hafnium diselenide (P2_1/c) / DFT (r2SCAN) / modulus of rigidity (Hill average) 38.27 GPa / E_VRH 95.80 GPa
SnSiO4 (I4_1/a) / HSE06@PBE / calculated Eg 3.9 eV
CdHgSSe (R3m), -1% biaxial strain parallel to (0001) / Stillinger-Weber (force field) / strain energy 1.925 meV per atom / average in-plane normal stress (+ tensile, − compressive) -1.183 GPa
HfWTi2O8 (Pm), -1.5% uniaxial strain along [100] / DFT (r2SCAN) / distance from W to its farthest first-shell neighbor 2.039 Å / avg. transverse strain εT 0.575 %
orthorhombic magnesium silicon nitride, +1.6% biaxial strain parallel to (001) / mBJ / harmonic average of the effective mass of holes over crystal directions 1.624 m_e
RuH3 (R-3c), under an applied pressure of 4 GPa / DFT (PBE) / lattice parameter a 4.349 Å / lattice parameter c 9.054 Å / density ρ 6.992 g/cm3 / average nearest-neighbor distance 1.743 Å / shortest Ru–neighbor distance in the first coordination shell 1.743 Å / distance from Ru to its farthest first-shell neighbor 1.743 Å
MnCoS2 (R-3m), +2% uniaxial strain along [0001], other dimensions held / DFT-LDA / net spin moment 1.1 μ_B/atom
SiSbAsO7 (P6_3), under an applied pressure of 5 GPa / DFT (PBE) / relative change in volume ΔV/V0 -7.074 %
Zn2GeSiN4 (Pc) / HSE06@PBE / calculated minimum vertical band gap 4.113 eV
In2Ga3Al3N8 (Pm) / DFT-LDA (remark: doubtful: it includes the strain energy of another functional's geometry) / enthalpy of formation -0.9 eV atom⁻¹
MnVO3F2 (P2_1/m) / DFT (r2SCAN) / max. atomic spin moment ms 3.730 Bohr magnetons
VNbN2 (P6_3/mmc) / vdW-DF2 / electronic DOS in a window of about ±0.2 eV centered on the Fermi energy 0.309 states/eV per atom
GeSiO4 (Cmmm), -1.5% uniaxial strain along [100] / GW (G0W0@PBE) / calculated minimum vertical band gap 5.654 eV
Hf4TiN5 (R-3m) / SevenNet-l3i5 (machine-learned potential) / modulus of rigidity (Hill average) 118.0 GPa / E_VRH 307.5 GPa / elastic constant C11 402.3 GPa / elastic constant C12 176.4 GPa / elastic constant C13 196.4 GPa / elastic constant C33 393.6 GPa
LaNiIn2 (Cmmm) / revPBE / electronic DOS in a window of about ±0.2 eV centered on the Fermi energy 0.753 states/eV per atom
Sn2Ge6Se5Te3 (Pm) / rVV10 / lattice parameter a 8.994 Å / unit-cell edge length b 4.163 Å / lattice parameter c 11.90 Å / density ρ 5.408 g/cm3 / average nearest-neighbor distance 2.713 Å / ∠(a, c) of the conventional cell 90.32 deg
YAl2N3 (Cmc21), +2% uniaxial strain along [010] / DFT (PBEsol) / strain energy 2.545 meV per atom / uniaxial normal stress (compression negative) 3.404 GPa
LaRh3Si2 (P6/mmm) / DFT (PBEsol) / density ρ 8.561 g/cm3 / average nearest-neighbor distance 2.559 Å / lattice parameter a 5.569 Å / lattice parameter c 3.639 Å / mean Rh-site bond distance (CN = 4) 2.428 Å
cadmium sulphide (F-43m), same cell size and shape as CdSe / SevenNet-l3i5 (machine-learned potential) / vL (polycrystal) 3.587 km s⁻¹ / S-wave velocity of the polycrystalline material 2.134 km s⁻¹ / Debye temperature from elastic constants 226.5 K; vs observed: unstrained CdS (P63mc): longitudinal speed of sound 4.5 km/s (300 K), transverse speed of sound 1.8 km/s (300 K), Debye temperature 215 K (from elastic constants, low-temperature limit, T = 0)
GePbCSn (Pmm2) / SevenNet-0 (machine-learned potential) (remark: doubtful: it relaxed to a cell whose proportions differ from the given one's by over 8%) / K0 56 GPa
cubic titanium monocarbide / DFT (r2SCAN) (remark: without LO-TO splitting) / top zone-centre optical mode 514 cm-1
AuCuSn2 (Pmma) / PET-OMat-S (machine-learned potential) / atomic volume 22 Å³ per atom
TiMoCN (P3m1), -2.4% biaxial strain parallel to (10-10) / DFT (PBEsol) / atomic volume 10 Å³ per atom
Ge4S2SeTe (Pmmm) / SevenNet-0 (machine-learned potential) / enthalpy of formation -0.1 eV atom⁻¹